First-principles data

Sc4GeTe4 [No. 12], Te-site Sb (4-fold site), 1-in-24 replacement
functional: DFT (r2SCAN)
D(E) averaged from about 0.4 eV below to about 0.4 eV above EF: 0.161 states/eV per atom

gallium monochloride [No. 12], two-dimensional (2D) nanosheet, 2 monolayers
functional: r2SCAN+D3(BJ)
mean nearest-neighbour (NN) spacing: 2.400 angstrom
distance between the outermost atomic planes: 8.947 angstrom
mean interlayer spacing ⟨d⟩: 5.562 angstrom